{"compound": "chromium–krypton neutral-atom pair in isolation", "system": "most stable electronic state found, E = 0 for the dissociated atoms", "method": "scalar-relativistic ωB97M-V", "remark": "not checked against measurements", "interaction potential at an internuclear distance of 0.25 Å [eV]": 9074.7, "interaction potential at an internuclear distance of 0.3 Å [eV]": 5962.5, "interaction potential at an internuclear distance of 0.35 Å [eV]": 4093.4, "interaction potential at an internuclear distance of 0.4 Å [eV]": 2788.7, "interaction potential at an internuclear distance of 0.45 Å [eV]": 1965.5, "interaction potential at an internuclear distance of 0.5 Å [eV]": 1434.4}
{"compound": "HCOOH on H-covered Co(0001) (θ_H = 1 ML, fcc hollows)", "system": "non-dissociative adsorption, θ = 1.19 nm⁻²", "method": "r2SCAN+rVV10", "remark": "at best metastable, as a reacted form is lower in r2SCAN+rVV10", "net Bader charge of the adsorbate [e]": -0.02, "work function change upon adsorption [eV]": -0.16, "absolute Hirshfeld spin moment of the adsorbate [μ_B]": 0.00}
{"compound": "amorphous mixed oxide of indium, gallium and zinc in the atomic proportions 10:1:1", "system": "In atom (bonded to 6 O; 3.32 Å from the defect) at interstitial H (charge -1; as a hydroxyl; nearest metals Zn at 2.5 Å, In at 2.6 Å, In at 2.6 Å, In at 3.0 Å and In at 3.3 Å)", "method": "LAK on r2SCAN geometries", "remark": "such values missed their lab check, which had only other elements; a learned potential made the glass; it may ionize in a larger cell; metals trap two of the electrons, and in HSE06 such forms are almost never as stable as charge +1; the sign means little, as η is near 1", "QCC C_Q for In-115 [MHz]": 195}
{"compound": "SiHI2(ads) → SiI2(ads) + H(ads) on Si-terminated tetragonal WSi2(112)", "method": "harmonic transition-state theory on RPBE//rev-vdW-DF2", "remark": "a pose with a barely broken bond is lower; no saddle, as the path falls straight to the products", "log10 of the reverse reaction rate per site in s⁻¹ at unit coverages and 300 °C": 5.6}
{"compound": "near-interface O vacancy in SiO2/GaN(1-100)", "system": "1.4 Å from interface 2 on the amorphous SiO2 side, site bound to 2 Si, Fermi energy at the GaN valence band edge, chemical potential from molecular O2", "method": "HSE06 hybrid DFT", "remark": "one site in one model; not checked against measurements", "formation energy of the +2 charge state [eV]": 2.00, "formation energy of the +1 charge state [eV]": 4.02, "formation energy of the 0 charge state [eV]": 5.19}
{"compound": "the gas-phase dissociation PtCl2(CO)2⁻ → PtCl2(CO)⁻ + CO", "method": "ωB97M-V//ωB97X-D3(BJ)", "remark": "not checked against measurements", "dissociation energy at 0 K [eV]": 0.33}
{"compound": "Si solute at the Σ7(0001) twist GB in hcp Ru", "system": "0.75 solutes per nm² of boundary", "method": "RPBE", "remark": "the same calculation in r2SCAN missed its lab check", "solute segregation energy from its most stable site in bulk Ru to the most favourable segregation site (negative for exothermic segregation) [eV]": -0.60}
{"compound": "aqueous [Zn(H2PO4)(H2O)5]⁺", "system": "octahedral, singlet, ligand bound by 1 phosphoryl O, protonated at phosphoryl O ×2; ligand, in any protonation state: phosphate", "method": "B3LYP-D4/C-PCM with no outer waters", "highest harmonic vibrational frequency [1/cm]": 3824}
{"compound": "gas-phase oxidative addition Ru(PhEt) + SiH4 → RuH(PhEt)(SiH3)", "system": "PhEt: ethylbenzene", "method": "r2SCAN-D4 on a saddle from the learned potential OrbMol-v2", "remark": "not checked against measurements; DFT didn't confirm this saddle", "electronic energy of the singlet transition state relative to the separated reactants [kJ mol⁻¹]": 42.7}
{"compound": "CO adsorbed on α-cristobalite SiO2(101) with 4.9 F per nm²", "system": "coverage 0.61 per nm², intact", "method": "r2SCAN+rVV10", "E_def(surface) [eV]": 0.00, "molecular deformation energy on adsorption [eV]": 0.00, "interaction energy of the deformed adsorbate and surface [eV]": -0.16, "non-local van der Waals contribution to the adsorption energy [eV]": -0.09, "ΔZPE of adsorption [eV]": 0.02, "harmonic wavenumber of the highest-frequency adsorbate mode [1/cm]": 2204}
{"compound": "reaction of SiH3N(CH3)2 with SiH2Cl2 to form CH3N(CH3)SiH2SiHCl2 and H2 in the gas phase", "method": "CCSD(T)//ωB97X-D3(BJ)", "remark": "not checked against measurements", "enthalpy barrier at 298 K with respect to the free reactants on the singlet potential energy surface [kJ mol⁻¹]": 232.3}
{"compound": "gaseous Ta(GeH3)Cl3", "system": "name: trichloro(germyl)tantalum", "method": "ωB97M-V//ωB97X-D3(BJ)", "remark": "not checked against measurements", "EA_ad [eV]": 2.13}
{"compound": "α-alumina", "space_group": "No. 167", "system": "O self-interstitial complexed with an O self-interstitial, charge +1, spin 1/2, about C1 symmetry, nucleus: O with 1 O at 1.39 Å and 2 Al at 1.79 to 1.84 Å, part of the defect, 3.36 Å from the atom with the most spin", "method": "r2SCAN on HSE06 geometries", "remark": "in a test radical the isotropic part was over 25% off the all-electron value", "¹⁷O Fermi contact term [MHz]": -1.76, "¹⁷O axial hyperfine parameter b with A∥ = a + 2b [MHz]": -4.25}
{"compound": "the aqueous cleavage of the Ge-H bond of GeH(GeH3)2-H (a cluster model of germanium) by water (helped by H3PO4)", "system": "3 further explicit waters, etchant at 1 mol/L, direct path with no adduct", "method": "PBE0-D3(BJ)/SMD//B3LYP-D4", "remark": "this method missed its lab check", "ΔGTS relative to the free reactants at 25 °C (Ge–O formed, Ge–H broken, 3 H transferred) [kJ mol⁻¹]": 151.3, "product-complex free energy at 25 °C, referenced to the free reactants [kJ mol⁻¹]": 25.4}
{"compound": "the gas-phase reaction Ir(Me-amd)(cod) + NH3 → Ir(NH2)(cod) + HMe-amd", "system": "Me-amd: N,N'-dimethylacetamidinato, cod: 1,5-cyclooctadiene", "method": "transition-state theory on ωB97M(2)//PBE0-D3(BJ)", "remark": "not checked against measurements; the saddle lies below the separated products; a species has a lower, rearranged form; the reactants first form a complex; the barrier from the reactants' complex may be much higher", "log10(k′/s⁻¹), with k′ the pseudo-first-order rate constant at 100 Pa co-reactant and 200 °C": -9.3, "log10(k′/s⁻¹), with k′ the pseudo-first-order rate constant at 100 Pa co-reactant and 300 °C": -6.0, "log10(k′/s⁻¹), with k′ the pseudo-first-order rate constant at 100 Pa co-reactant and 400 °C": -3.7}
{"compound": "a-HfO2 with a surface OH coverage of 6.7 per nm²", "system": "reaction O-H* + MoOF4 → O-MoOF3* + HF, cell footprint 1.19 nm², gas pressure set to 10 Pa", "method": "transition-state theory on rev-vdW-DF2//r2SCAN+rVV10", "remark": "this method missed its lab check on sticking probabilities; includes a rearrangement of the surface; one patch of a glass that a learned potential made; the adsorbed molecule has a nearly broken bond; the products lie above the transition state; the saddle covers only part of the step", "log10 of the net rate per site in s⁻¹ at 150 °C, ignoring competing reactions": -0.3, "log10 of the net rate per site in s⁻¹ at 250 °C, ignoring competing reactions": 3.0, "log10 of the net rate per site in s⁻¹ at 350 °C, ignoring competing reactions": 4.2, "log10 of the net rate per site in s⁻¹ at 450 °C, ignoring competing reactions": 4.2}
{"compound": "amorphous In-Ga-Zn oxide (In:Ga:Zn = 4:2:3)", "system": "In atom (bonded to 6 O; 2.77 Å from the defect) (the higher in coupling of 2 such) at interstitial H (charge -1; as a hydroxyl; nearest metals Zn at 2.4 Å, Zn at 2.6 Å, Ga at 2.7 Å, In at 2.8 Å and In at 2.8 Å)", "method": "LAK on r2SCAN geometries", "remark": "such values missed their lab check, which had only other elements; a learned potential made the glass; metals trap two of the electrons, and in HSE06 such forms are almost never as stable as charge +1", "QCC C_Q for In-115 [MHz]": 125}
{"compound": "amorphous mixed oxide of indium, gallium and zinc in the atomic proportions 2:1:2", "system": "O atom (bonded to 1 In, 1 Ga and 1 Zn; 2.68 Å from the defect) at an O vacancy holding one H (charge +1; as H on metal; the missing O was bonded to 3 In and 1 Zn; nearest metals Zn at 1.8 Å, In at 2.2 Å, In at 2.4 Å, In at 2.6 Å and In at 3.2 Å)", "method": "r2SCAN meta-GGA", "remark": "such values missed their lab check; a learned potential made the glass", "oxygen-17 quadrupolar coupling C_Q [MHz]": 4.99, "ηQ": 0.37}
{"compound": "rutile MgF2", "space_group": "P42/mnm", "system": "interstitial O", "method": "r2SCAN with HSE06 band edges", "remark": "a lower state may be missing; a charge may not be stable; an unsure finite-size correction; the carriers may be the host's own; the host's gap may be too narrow", "double donor level (2+/+) above Ev [eV]": 0.17, "double donor level (2+/+) below Ec [eV]": 9.30}
{"compound": "amorphous InGaZnO4 of low density (5.53 g/cm³)", "system": "Ga atom (with a share of the trapped electrons; neighbours O at 1.88, 1.92 and 1.95 Å; nearest metal Zn at 2.44 Å; 4.25 Å from the defect) at an O vacancy holding one H (charge -1; as H on metal; the missing O was bonded to 2 In and 1 Zn; nearest metals In at 2.0 Å, In at 2.1 Å, Zn at 2.7 Å, Zn at 3.5 Å and In at 3.6 Å)", "method": "HSE06 on r2SCAN geometries", "remark": "such values missed their lab check; a learned potential made the glass; it may ionize in a larger cell; metals trap two of the electrons, and in HSE06 such forms are almost never as stable as charge +1", "⁷¹Ga QCC (C_Q) [MHz]": -27.3, "ηQ": 0.63}
{"compound": "Al(CH3CH(CH2)CH3)I adsorbed on Al-terminated γ-TiAl(110)", "method": "optB88-vdW//rev-vdW-DF2", "remark": "the same calculation in rev-vdW-DF2 missed its lab check; some starts fell apart, so it may be short-lived", "formation energy relative to Al(s), CH4(g), HI(g) and H2(g) [eV]": -0.15}
{"compound": "CoSi", "space_group": "P213", "system": "off-center S on Co's site", "method": "LAK + defect scattering theory", "remark": "not checked against measurements; only the initial slope, as a whole at.% may add far less; may not be converged with the cell's size", "dilute-limit defect resistivity per at.% [μΩ cm per at.%]": 1520}
{"compound": "a free-standing (110) film of 8 cation layers cut from monoclinic (P21/c) ZrO2", "system": "at +3% biaxial strain, bare", "method": "PBEsol on r2SCAN+rVV10 geometries", "remark": "not checked against measurements", "E_surf (mean of both faces, relative to the equally strained crystal) [J/m^2]": 1.29, "ΔE vs. unstrained bulk m-phase (P21/c) [meV per cation]": 479.5, "bulk energy change from the unstrained monoclinic (P21/c) phase to the parent crystal at the slab's strain [meV per cation]": 68.6, "unsigned vacuum potential jump ΔV_vac between opposite faces [eV]": 0.00}
{"compound": "gas-phase dissociation SbH2Et → SbHEt + H", "method": "CCSD(T)//ωB97X-D3(BJ)", "remark": "not checked against measurements", "bond dissociation energy at 0 K [eV]": 2.80}
{"compound": "amorphous mixed oxide of indium, gallium and zinc in the atomic proportions 4:1:1", "system": "O atom (bonded to 3 In; 3.14 Å from the defect) at interstitial H (charge -1; as a hydroxyl; nearest metals Ga at 2.5 Å, Zn at 2.7 Å, In at 2.7 Å, Zn at 3.1 Å and In at 3.2 Å)", "method": "LAK on r2SCAN geometries", "remark": "such values missed their lab check; a learned potential made the glass; it may ionize in a larger cell; metals trap two of the electrons, and in HSE06 such forms are almost never as stable as charge +1", "oxygen-17 quadrupolar coupling C_Q [MHz]": 5.82}
{"compound": "MoNCl3* + H* → MoNCl2* + HCl* on the Mo/N-terminated β-Mo2N(001) surface", "method": "harmonic transition-state theory on RPBE//rev-vdW-DF2", "remark": "the program warned about an electronic state; only an estimate, as no saddle converged", "log10(kf/s⁻¹) at 200 °C, per site at unit coverages": -8.8, "log10(kf/s⁻¹) at 300 °C, per site at unit coverages": -4.9, "log10(kf/s⁻¹) at 400 °C, per site at unit coverages": -2.1, "log10 of the reverse reaction rate per site in s⁻¹ at unit coverages and 300 °C": 10.5}
{"compound": "bare β-Ga2O3(010)", "system": "reaction Ga* + 3 HCl(g) + PMe3(g) → Ga vacancy holding 3 H + GaCl3(PMe3)(g) at a top Ga atom (originally bonded to 3 O), 1.37 nm² cell", "method": "ωB97M-V//r2SCAN+rVV10", "remark": "not checked against measurements; the surface is metastable, as it has a lower form", "total reaction energy per atom removed [eV]": -5.44}
{"compound": "H-occupied O vacancy in amorphous Ga-Zn oxide with Ga:Zn = 1:1", "method": "HSE06 hybrid DFT", "remark": "a learned potential made the glass; not checked against measurements; the RPA puts such levels lower in energy; some of its traps are shallow in r2SCAN, and may ionise in a larger cell", "site-to-site standard deviation of the +1/-1 thermodynamic transition level [eV]": 0.27, "site-to-site variation (standard deviation) of the +1/-1 level, after any energetically favorable hop at each charge [eV]": 0.27}
{"compound": "tetragonal RbAu4In2 intermetallic", "space_group": "No. 140", "system": "crystal structure from r2SCAN", "method": "LAK + Boltzmann transport with a constant relaxation time", "remark": "the same calculation in r2SCAN missed its lab check on Hall coefficients for a constant mean free path; the mean Hall coefficient's sign depends on the scattering that is assumed; so anisotropic that a polycrystal's value can lie far from the mean", "ordinary RH at 295 K (H ∥ a, low-field limit, negative if electron-like) [×10⁻¹⁰ m³/C]": -3.33, "normal Hall coefficient at 295 K in a weak magnetic field parallel to c (negative for n-type conduction) [×10⁻¹⁰ m³/C]": 9.26, "directionally averaged low-field Hall coefficient R0 at T = 295 K [×10⁻¹⁰ m³/C]": 0.865}
{"compound": "amorphous mixed oxide of indium, gallium and zinc in the atomic proportions 1:1:4", "system": "O atom (bonded to 1 In, 1 Ga and 2 Zn; 2.87 Å from the defect) at interstitial H (charge +1; as a hydroxyl; nearest metals Ga at 2.5 Å, Zn at 2.5 Å, Zn at 2.6 Å, Zn at 2.7 Å and In at 2.8 Å)", "method": "r2SCAN meta-GGA", "remark": "such values missed their lab check; a learned potential made the glass", "oxygen-17 quadrupolar coupling C_Q [MHz]": 2.05, "ηQ": 0.61}
{"compound": "β-Si3N4(0001) with 6.0 NH2 and 6.0 NH per nm²", "system": "band of the antisymmetric N-H stretch of weakly hydrogen-bonded NH2 bonded to Si (one mode per cell) at the reacting site after the step N-H* + SiMe3Cl → N-SiMe2Cl* + CH4, 1.5 nm² cell", "method": "HSE06-D3(BJ)", "remark": "such values missed their lab check in r2SCAN+rVV10; the product may have lower forms", "ν̃_harm [1/cm]": 3629}
{"compound": "a free-standing (112) film of 2 cation layers cut from anatase (I41/amd) TiO2", "system": "bare", "method": "r2SCAN+rVV10", "remark": "not checked against measurements; the film left that phase as it relaxed, and what it became depends on the search", "slab energy in excess of the bulk crystal divided by the total area of both surfaces [J/m^2]": 0.898, "unsigned vacuum potential jump ΔV_vac between opposite faces [eV]": 0.00}